Crystal  Space group  System  Theory  Result
PdZn5  -  (010) film, about 12 Å thick, with Cd for the outermost Zn  PBEsol  mean nearest-neighbor separation 2.698 Å; thickness t measured between outermost atomic centres 11.48 Å; substituent–host nearest-neighbor distance in the film 2.815 Å
Rb2KInF6  I4/m  -  PBE0  calculated widest DOS gap near the Fermi level EF 8.333 eV; calculated energy separation between the highest filled and lowest empty states 8.333 eV
Sc₂PdCu  P4/mmm  (110) surface, thickness t = 9.2 Å  HSE06  calculated energy band gap 0.0 eV
Nb₂AlC MAX phase  P6₃/mmc  Lu substituting for Nb, 1 of 16 replaced  PET-OMat-S (machine-learned potential)  substitution energy 0.3 eV